First-principles data

H⁻ formation from gas-phase AsH(SiH3)⁻ by neutral loss of As(SiH3) by ωB97M-V//ωB97X-D3(BJ) (remark: not checked against measurements) → 0 K dissociation energy 3.88 eV
gas-phase dissociation TiCp(NH2)⁻ → TiCp + NH2⁻ by ωB97M-V//ωB97X-D3(BJ) (remark: not checked against measurements; a ground state's spin is unsure; spin-contaminated; more diffuse functions might bind the anion more; the ion is at best metastable) → 0 K dissociation energy 3.60 eV
the gas-phase dissociation GeCl(NH2)3⁺ → GeCl(NH2)2 + NH2⁺ by ωB97M-V//ωB97X-D3(BJ) (remark: not checked against measurements) → 0 K dissociation energy 5.76 eV
WF3(OH)⁺ formation from gaseous WF4(OH)⁺ by neutral loss of F by ωB97M-V//ωB97X-D3(BJ) (remark: not checked against measurements) → 0 K dissociation energy 4.53 eV
gas-phase dissociation AlH(vinyl)⁺ → AlH⁺ + C2H3 by ωB97M-V//ωB97X-D3(BJ) (remark: not checked against measurements) → 0 K dissociation energy 3.90 eV
Se(OH)⁺ formation from gaseous SeO(OH)⁺ by neutral loss of O by ωB97M-V//ωB97X-D3(BJ) (remark: not checked against measurements) → 0 K dissociation energy 4.12 eV
gas-phase dissociation CH2FCF2⁻ (in loosely held pieces) → CF2 + CH2F⁻, parent molecule: 1,1,2-trifluoroethyl radical by ωB97M-V//ωB97X-D3(BJ) (remark: not checked against measurements) → 0 K dissociation energy 4.32 eV
gas-phase dissociation FeCp(SiH3)(CO)⁻ → Fe(SiH3)(CO) + Cp⁻ by ωB97M-V//ωB97X-D3(BJ) (remark: not checked against measurements) → 0 K dissociation energy 2.87 eV
the gas-phase dissociation Hf(NMe2)2(OMe)⁻ → Hf(NMe2)(OMe)⁻ + NMe2 by ωB97M-V//ωB97X-D3(BJ) (remark: not checked against measurements) → 0 K dissociation energy 3.80 eV
gas-phase dissociation PHMe⁺ → PH⁺ + CH3 by ωB97M-V//ωB97X-D3(BJ) (remark: not checked against measurements) → 0 K dissociation energy 4.34 eV
gas-phase dissociation CH2(SiMe3)2⁺ → (CH3)3SiCHSi(CH3)3⁺ (rearranged) + H, parent molecule: bis(trimethylsilyl)methane by ωB97M-V//ωB97X-D3(BJ) (remark: not checked against measurements) → 0 K dissociation energy 1.43 eV
gas-phase dissociation AlH3(NHMe2)⁺ → AlH2(NHMe2)⁺ + H by ωB97M-V//ωB97X-D3(BJ) (remark: not checked against measurements) → 0 K dissociation energy 0.31 eV
gas-phase dissociation RhCp(CO)(PMe3)⁻ → Rh(CO)(PMe3) + Cp⁻ by ωB97M-V//ωB97X-D3(BJ) (remark: not checked against measurements; the ion is at best metastable; a dipole-bound anion wouldn't show in this basis) → 0 K dissociation energy 1.66 eV
gas-phase dissociation LaHEt2⁻ → LaHEt + C2H5⁻ by ωB97M-V//ωB97X-D3(BJ) (remark: not checked against measurements) → 0 K dissociation energy 3.32 eV
the gas-phase dissociation MoO2Cl2(OMe2)⁺ (in loosely held pieces) → MoOCl2(OMe2) + O⁺ by ωB97M-V//ωB97X-D3(BJ) (remark: not checked against measurements) → 0 K dissociation energy 9.34 eV
PtOCl⁻ formation by gas-phase elimination of atomic Cl from PtOCl2⁻ by ωB97M-V//ωB97X-D3(BJ) (remark: not checked against measurements) → 0 K dissociation energy 2.40 eV
gas-phase decomposition of the In(NCO)3⁻ anion to NCO⁻ and neutral In(NCO)2 by ωB97M-V//ωB97X-D3(BJ) (remark: not checked against measurements) → 0 K dissociation energy 2.83 eV
NbCl4⁺ formation from gaseous NbFCl4⁺ by neutral loss of F by ωB97M-V//ωB97X-D3(BJ) (remark: not checked against measurements) → 0 K dissociation energy 1.92 eV
gas-phase dissociation MoO2Cl2(SMe2)⁺ (rearranged) → MoOCl2(SMe2) + O⁺ by ωB97M-V//ωB97X-D3(BJ) (remark: not checked against measurements; a ground state's spin is unsure) → 0 K dissociation energy 10.69 eV
the gas-phase dissociation ZnEt(SH)⁻ → ZnEt⁻ + SH by ωB97M-V//ωB97X-D3(BJ) (remark: not checked against measurements) → 0 K dissociation energy 2.96 eV
RhBr3⁻ formation by gas-phase elimination of atomic Br from RhBr4⁻ by ωB97M-V//ωB97X-D3(BJ) (remark: not checked against measurements; unsure, as CCSD(T) disagrees; a ground state's spin is unsure) → 0 K dissociation energy 1.83 eV
gas-phase dissociation SnCp2⁺ (rearranged) → SnCp⁺ + Cp by ωB97M-V//ωB97X-D3(BJ) (remark: not checked against measurements) → 0 K dissociation energy 0.58 eV
GeH2Br⁺ formation from gaseous GeH3Br⁺ by neutral loss of H by ωB97M-V//ωB97X-D3(BJ) (remark: not checked against measurements) → 0 K dissociation energy 1.14 eV
gas-phase dissociation ZnCl(OEt)⁻ → Zn(OEt)⁻ + Cl by ωB97M-V//ωB97X-D3(BJ) (remark: not checked against measurements) → 0 K dissociation energy 3.57 eV
the gas-phase dissociation SiH3(nBu)⁺ → SiH3⁺ + nBu by ωB97M-V//ωB97X-D3(BJ) (remark: not checked against measurements) → 0 K dissociation energy 2.13 eV
gas-phase dissociation VEtCl3⁻ → VCl3 + C2H5⁻ by ωB97M-V//ωB97X-D3(BJ) (remark: not checked against measurements) → 0 K dissociation energy 5.28 eV
WS⁻ formation by gas-phase elimination of atomic O from WOS⁻ by ωB97M-V//ωB97X-D3(BJ) (remark: not checked against measurements; a ground state's spin is unsure) → 0 K dissociation energy 7.60 eV
gas-phase dissociation TaCl4(OtBu)⁺ → TaCl3(OtBu)⁺ + Cl by ωB97M-V//ωB97X-D3(BJ) (remark: not checked against measurements) → 0 K dissociation energy 0.55 eV
gas-phase dissociation c-C2H4O⁺ → C2H3O (SMILES [CH]1CO1) + H⁺, parent molecule: ethylene oxide by ωB97M-V//ωB97X-D3(BJ) (remark: not checked against measurements) → 0 K dissociation energy 7.45 eV
removal of a neutral H2O fragment from W(CO)5(OH2)⁺ in vacuum to leave W(CO)5⁺ by ωB97M-V//ωB97X-D3(BJ) (remark: not checked against measurements; far from the other functionals) → 0 K dissociation energy 1.62 eV
reaction WO3⁺(g) → WO2(g) + O⁺(g) by ωB97M-V//ωB97X-D3(BJ) (remark: not checked against measurements; spin-contaminated) → 0 K dissociation energy 8.76 eV
gas-phase decomposition of the NiPr⁻ anion to CH3⁻ and neutral CH3CHN, parent molecule: isopropylnitrene by ωB97M-V//ωB97X-D3(BJ) (remark: not checked against measurements) → 0 K dissociation energy 1.07 eV